| Crystal | Case | Functional | Lowest optical phonon at the zone centre (negative if imaginary) [cm⁻¹] |
|---|---|---|---|
| hawleyite (CdS) | +1.5% biaxial strain in the (111) plane, other dimensions held | DFT-PBE | 203.2 |